First-principles data

With HSE, we obtain for triclinic CaCO3 (P-1) a calculated band gap of 6.82 eV.
Calculations on L12 LaTl3 (Pm-3m) with r²SCAN yield a calculated band gap of 0.00 eV. Measurements on it find a band gap of 0 eV (AuCu3 type, a metal, no gap).
Calculations on Mg2Ga4Al (I4/mmm) with r²SCAN yield a calculated band gap of 0.00 eV.
With r²SCAN, we obtain for tetragonal Zr2NiIr3Si4 (P-4m2) a calculated band gap of 0.00 eV.